First-principles data

W(110), with half a layer of O in threefold hollows (2×1), reaction Ru(tmm)(CO)3 → C7H5O3Ru* + H* (by C-H scission, on the surface's metal atoms; Ru(tmm)(CO)3 = tricarbonyl(trimethylenemethane)ruthenium), 1.13 nm² cell, gas at 10 Pa by transition-state theory on optB88-vdW//r2SCAN+rVV10 (remark: r2SCAN+rVV10 missed its lab check on sticking probabilities; a lower, reacted state exists; a structure isn't fully relaxed; the saddle may be that of another motion) => decadic logarithm of the reverse reaction rate constant, k in s⁻¹, at 250 °C 2.8, log10 of the fraction of impinging molecules that react at 250 °C -6.2
La$_{2}$O$_{3}$(0001) (hexagonal, hydroxylated, 10.0 OH/nm²), reaction MoF6 → MoF5* + F*, surface cell area 1.20 nm², p = 10 Pa by transition-state theory on r2SCAN+rVV10 (remark: this method missed its lab check on sticking probabilities; other bonds change too; the slab has a lower form; the surface has many forms, and lower ones may exist) => decadic logarithm of the reverse reaction rate constant, k in s⁻¹, at 250 °C 5.9
a-MoO$_{3}$ with 4.1 OH/nm² (Mo native oxide model), reaction O-[C4H12NSi]* + HfCl4 → O-HfCl3* + [C4H12NSi]Cl at a full inhibitor layer of bis(dimethylamino)dimethylsilane (bound by SiMe2(NMe2)2 + H* → SiC4H12N* + C2H7N; 2.0 per nm²), supercell area of 1.46 nm² by optB88-vdW//r2SCAN+rVV10 (remark: not checked against measurements; one patch of a glass that a learned potential made) => energy change of reaction from isolated reactants to adsorbed products -0.69 eV, reaction energy including product desorption, relative to the separated reactants 0.52 eV
clean TiN(100), reaction MoCl5 → MoCl5* (between the inhibitors) at a full inhibitor layer of 1,2-ethanedithiol (bound by ethanedithiol → C2H5S2* + ½ H2; 3.4 per nm²), surface cell area 1.78 nm², p = 10 Pa by transition-state theory on rev-vdW-DF2//r2SCAN+rVV10 (remark: not checked against measurements; from a constrained structure, not a true saddle; its electronic state is in doubt; the adsorbed precursor is ionized, so this holds only at about one per cell; the inhibitors move aside, over an unknown barrier; the reference layer relaxed to a lower form; the top may be a constrained point on the way into the layer; with estimated vibrations) => log10 of the first-order rate constant for reaction of the adsorbed species, in s⁻¹, at 400 °C 8.2
clean (110) surface of copper, reaction Ru(tmm)(CO)3 → Ru(CO)3* + tmm* (Ru(tmm)(CO)3 = tricarbonyl(trimethylenemethane)ruthenium) at a full inhibitor layer of (dimethylamino)trimethylsilane (bound by SiMe3(NMe2) → SiC5H14N* + ½ H2; 1.9 per nm²), supercell area of 1.08 nm² by optB88-vdW//r2SCAN+rVV10 (remark: not checked against measurements; a surface atom is drawn up, over an unknown barrier; the inhibitors move aside, over an unknown barrier) => energy change of reaction from isolated reactants to adsorbed products -0.25 eV
clean (0001) surface of ruthenium, inhibitor layer of imidazole (bound by imidazole → C3H3N2* + ½ H2), supercell area of 1.57 nm² by RPBE//r2SCAN+rVV10 (remark: r2SCAN+rVV10 missed its lab check on layers' densities and losses; this form may be reached only by further steps) => stepwise reaction energy per added molecule for a coverage increase from 0 to 0.6 molecules/nm² -0.11 eV
amorphous HfO$_{2}$ with 6.7 OH/nm², reaction O-H* + HfCp2Me2 → O-Hf(C5H5)2Me* + CH4 (HfCp2Me2 = bis(cyclopentadienyl)dimethylhafnium) at a full inhibitor layer of butanethiol (bound by BuSH + OH* → C4H9S* + H2O; 3.3 per nm²), less one molecule per cell,, surface cell area 1.19 nm², p = 10 Pa by transition-state theory on optB88-vdW//r2SCAN+rVV10 (remark: not checked against measurements; from a constrained structure, not a true saddle; one patch of a glass that a learned potential made; the top may be a constrained point on the way into the layer; with estimated vibrations) => log10 of the fraction of impinging molecules that react at 250 °C -1.6
amorphous Si2N2O with 1.7 NH2, 3.4 OH and 3.4 NH per nm², reaction N-H* + Mo(PhEt)2 → N-Mo(PhEt)(PhEt·H)* (Mo(PhEt)2 = bis(ethylbenzene)molybdenum), 1.18 nm² cell by HSE06-D3(BJ)//r2SCAN+rVV10 (remark: r2SCAN+rVV10 missed its lab check on barriers; a lower path may exist; crowded by its periodic images; its edge-sharing tetrahedra may be unusually reactive; one patch of a glass that a learned potential made; the slab has a lower form) => E$_{a}$ from the adsorbed state 2.57 eV, transition-state energy referenced to the reactants at infinite separation 1.48 eV
methylated amorphous SiO$_{2}$ as a model for SiOCH, with 2.8 Si–CH$_{3}$ nm⁻² and 1.4 OH nm⁻², reaction [C7H18NO2Si]* + Ru(tmm)(CO)3 → [C7H18NO2Si]Ru(tmm)(CO)2* + CO (Ru(tmm)(CO)3 = tricarbonyl(trimethylenemethane)ruthenium) at a full inhibitor layer of (3-aminopropyl)triethoxysilane (bound by APTES + H* → SiC7H18NO2* + C2H6O; 0.7 per nm²), surface cell area 1.45 nm², p = 10 Pa by transition-state theory on r2SCAN+rVV10 (remark: not checked against measurements; an unconfirmed saddle; one patch of a glass that a learned potential made; the slab may have a lower form; with estimated vibrations) => log10 of the net turnover frequency in s⁻¹ at 150 °C, neglecting competing reactions -15.4, log10 of the net turnover frequency in s⁻¹ at 250 °C, neglecting competing reactions -12.6, log10 of the net turnover frequency in s⁻¹ at 350 °C, neglecting competing reactions -10.6
AlN(0001), with NH2 on three in four of the top Al atoms and NH3 on the rest, carrying the product of N-H* + Ru(EtCp)(dmpd) → N-Ru(EtCp)* + Hdmpd, reaction Ru(EtCp)* + H2 → RuH* + EtCpH, supercell area of 1.00 nm² by optB88-vdW//r2SCAN+rVV10 (remark: not checked against measurements; a lower path may exist; a structure isn't fully relaxed; the polar slab has an unscreened field; the precursor's own reaction is doubtful; the saddle covers only part of the step; the saddle may be that of another motion) => E$_{a}$ from the adsorbed state 1.99 eV, transition-state energy referenced to the reactants at infinite separation 1.82 eV
Cl-capped silicon (100)-(2×1) surface, one Cl on each atom of the dimers, reaction MoCl5 → MoCl4(Cl)* + Cl* (in which the surface's Si-Cl bond parts, with what it took from the surface in brackets), surface cell area 1.18 nm², p = 10 Pa by transition-state theory on rev-vdW-DF2//r2SCAN+rVV10 (remark: this method missed its lab check on sticking probabilities; the product can fall back, so it assumes a further step that takes 1 s) => log10 of the net turnover frequency in s⁻¹ at 150 °C, neglecting competing reactions -10.1, log10 of the net turnover frequency in s⁻¹ at 250 °C, neglecting competing reactions -10.6, log10 of the net turnover frequency in s⁻¹ at 350 °C, neglecting competing reactions -10.9, log10 of the net turnover frequency in s⁻¹ at 450 °C, neglecting competing reactions -11.2
β-Si$_{3}$N$_{4}$(0001) with 6.0 Si-H/nm² and 6.0 NH/nm², reaction Si-H* + Ru(dmbd)(CO)3 → Si-Ru(CO)3(dmbd·H)* (Ru(dmbd)(CO)3 = tricarbonyl(2,3-dimethylbutadiene)ruthenium), surface cell area 1.50 nm², p = 10 Pa by transition-state theory on optB88-vdW//r2SCAN+rVV10 (remark: r2SCAN+rVV10 missed its lab check on sticking probabilities; the product can fall back, so it assumes a further step that takes 1 s; with estimated vibrations) => log10 of the net turnover frequency in s⁻¹ at 150 °C, neglecting competing reactions -20.2, log10 of the net turnover frequency in s⁻¹ at 250 °C, neglecting competing reactions -19.0, log10 of the net turnover frequency in s⁻¹ at 350 °C, neglecting competing reactions -18.2, log10 of the net turnover frequency in s⁻¹ at 450 °C, neglecting competing reactions -17.6
wurtzite ZnO(0001) surface hydroxylated with 5.6 OH/nm² at bridging sites, reaction [C4H9S]* + MoO2Cl2 → Cl* + [C4H9S]MoO2Cl at a full inhibitor layer of butanethiol (bound by BuSH + OH* → C4H9S* + H2O; 5.5 per nm²), less one molecule per cell,, surface cell area 1.44 nm², p = 10 Pa by transition-state theory on rev-vdW-DF2//r2SCAN+rVV10 (remark: not checked against measurements; from a constrained structure, not a true saddle; in the adsorbed product the ligand only bridges to the surface; other bonds change too; the polar slab has an unscreened field; the separated products may be too high; the top may be a constrained point on the way into the layer; with estimated vibrations) => log10 of the net turnover frequency in s⁻¹ at 250 °C, neglecting competing reactions -7.4, log10 of the net turnover frequency in s⁻¹ at 400 °C, neglecting competing reactions -6.1, log10 of the net turnover frequency in s⁻¹ at 550 °C, neglecting competing reactions -5.2
amorphous WO3 with 4.1 OH per nm² (a model of tungsten's native oxide), carrying the product of O-H* + Ru(cymene)(chd) → O-Ru(chd)(cymene·H)*, reaction Ru(chd)(cymene·H)* + H2 → RuH(chd)* + cymene·H2 (with further changes of bonds), surface cell area 1.46 nm², p = 10 Pa by transition-state theory on r2SCAN+rVV10 (remark: not checked against measurements; a lower path may exist; one patch of a glass that a learned potential made; other bonds change too) => log10 of the net turnover frequency in s⁻¹ at 150 °C, neglecting competing reactions -8.8, log10 of the net turnover frequency in s⁻¹ at 250 °C, neglecting competing reactions -6.3, log10 of the net turnover frequency in s⁻¹ at 350 °C, neglecting competing reactions -4.6, log10 of the net turnover frequency in s⁻¹ at 450 °C, neglecting competing reactions -3.4
amorphous Al$_{2}$O$_{3}$ with 7.2 OH/nm², reaction [C6H6N]* + WOCl4 → Cl* + [C6H6N]WOCl3 at a full inhibitor layer of aniline (bound by aniline + OH* → C6H6N* + H2O; 4.5 per nm²), less one molecule per cell,, supercell area of 1.11 nm² by rev-vdW-DF2//r2SCAN+rVV10 (remark: not checked against measurements; from a constrained structure, not a true saddle; one patch of a glass that a learned potential made; the slab has a lower form) => transition-state energy referenced to the reactants at infinite separation 0.44 eV, E$_{a}$ from the adsorbed state 1.03 eV
bare c-TaN(100) (distorted), MoO2Cl2 adsorbed on a full inhibitor layer of acetic acid (bound by AcOH → C2H3O2* + ½ H2; 5.2 per nm²), less one molecule per cell,, surface cell area 1.54 nm², p = 10 Pa by transition-state theory on optB88-vdW//r2SCAN+rVV10 (remark: not checked against measurements; its electronic state is in doubt; the ideal slab's distortion is peculiar to this cell; with estimated vibrations) => log10 of the equilibrium fractional coverage by the intact molecule at 400 °C, ignoring reactions 0.0